Calculations on Pd2Ag2SbAs in No. 99 with SevenNet-l3i5 (machine-learned potential) (remark: without LO-TO splitting) yield a top zone-centre optical mode of 173 cm^-1.

Calculations on ThCr2Si2-type BaPd2As2 in I4/mmm (at 4.5 GPa) with r²SCAN (remark: without LO-TO splitting) yield a top zone-centre optical mode of 187 cm^-1.

With SevenNet-l3i5+D3(BJ) (machine-learned potential), we obtain for Al2SnO4 in No. 63 (remark: without LO-TO splitting) a top zone-centre optical mode of 673 cm^-1.

Calculations on C4H14Cl2CoN2O6 in No. 14 with r²SCAN (remark: without LO-TO splitting) yield a top zone-centre optical mode of 3595 cm^-1.